Calculated properties

According to PET-OMAD-S (machine-learned potential), AuPdSn8 [C222] (remark: without LO-TO splitting) has a maximum zone-center phonon frequency (no LO-TO splitting) of 157 cm^-1. At the MACE-MPA-0 (machine-learned potential) level, CoH6VZr2 [Amm2] (remark: without LO-TO splitting) shows a maximum zone-center phonon frequency (no LO-TO splitting) of 1714 cm^-1. According to PET-OMat-S (machine-learned potential), In2CTe [R3m] (remark: without LO-TO splitting) has a maximum zone-center phonon frequency (no LO-TO splitting) of 473 cm^-1. At the PBE level, BiGa5Sb4 [R3m] (remark: without LO-TO splitting) shows a maximum zone-center phonon frequency (no LO-TO splitting) of 210 cm^-1.